Calculated properties

With r2SCAN+rVV10, we obtain for BiIn$_{2}$Sr (P4/mmm) a density of states at the Fermi level with spin-orbit coupling of 0.43 per eV per atom.

Calculations on Ba4Tb2Cd3S10 (Cmc21) with r2SCAN+rVV10 yield a stiffness coefficient c$_{11}$ of 106 GPa, a stiffness coefficient c$_{12}$ of 32.7 GPa, a stiffness coefficient c$_{13}$ of 39.1 GPa, a stiffness coefficient c$_{22}$ of 71.2 GPa, a stiffness coefficient c$_{23}$ of 40.7 GPa and a stiffness coefficient c$_{33}$ of 75.4 GPa.

With r2SCAN+U+rVV10, we obtain for VScRbCl$_{6}$ (P$\bar{3}$1c) a V magnetic moment of 2.49 μB.

With hybrid DFT (HSE06), we obtain for CeAg3Br7 (Cm) a calculated lowest direct bandgap of 1.18 eV and a calculated SOC-corrected band gap of 1.09 eV.

With hybrid DFT (HSE06), we obtain for K2MnI2Cl2 (C2/m) a maximum absolute local magnetic moment on Mn (atomic-sphere integration) of 4.38 μB.

Calculations on PtSc$_{6}$As$_{2}$S$_{3}$ (C2/m) with DFT (r2SCAN) yield an unscreened intraband plasma energy of 2.79 eV, a minimum unscreened plasma energy over polarizations of 2.00 eV, a lowest plasmon energy of 17.57 eV, a solar-weighted absorptance of an optically thick sample of 55 %, a visible light transmittance of a 10 nm film of 47 % and a hyperbolic bandwidth of 0.00 eV.

With DFT (r2SCAN), we obtain for Hf2Pd4ZnAl (P-3m1) a mean net atomic charge of Hf from Bader analysis of 1.82 e, a mean net atomic charge of Pd from Bader analysis of -1.39 e, a mean net atomic charge of Zn from Bader analysis of 0.25 e and a mean net atomic charge of Al from Bader analysis of 1.67 e.

Calculations on TbSmK$_{2}$O$_{4}$ (P2/m) with hybrid DFT (HSE06) (remark: 4f levels left out) yield a calculated energy band gap of 5.34 eV.

With DFT (r2SCAN), we obtain for RhPO$_{4}$ (Imma) a m$_{h}$* (∥ b) of 3.1 m_0, a hole effective mass along the c axis of 3.3 m_0 and an effective mass of holes in the a direction of 4.7 m_0.

Calculations on RhMgRbF$_{6}$ (Imma) with DFT (r2SCAN) yield a calculated lowest direct bandgap of 1.92 eV.

With DFT (r2SCAN), we obtain for Rh$_{2}$CoScB (P4/mmm) a formation energy of -0.65 eV/atom.

With r2SCAN+rVV10, we obtain for In$_{2}$Sc$_{3}$Te$_{6}$ (C2/m) a Sc 3d partial density of states at the Fermi level per eV per Sc atom of 0.27, an In 5s partial density of states at the Fermi level per eV per In atom of 0.50, an In 5p partial density of states at the Fermi level per eV per In atom of 0.019, a Te 5s partial density of states at the Fermi level per eV per Te atom of 0.012 and a Te 5p partial density of states at the Fermi level per eV per Te atom of 0.20.